Simulation summary

Al2O3(0001) (α phase, clean surface), surface O atom (bonded to 2 Al, and to Si of the adsorbate; 0.3 Å above the adsorbate-free surface's top heavy atom) beside intact adsorbed SiH3Cl, θ = 0.73 nm⁻² / r2SCAN+rVV10 (remark: partly dissociated, with a bond stretched by over 18%; at best metastable, as a reacted form is lower; a bond of the surface opens) / min. O-Al bond distance 1.84 Å / longest O–Al bond length 1.98 Å / surface–adsorbate O–Si bond length 1.69 Å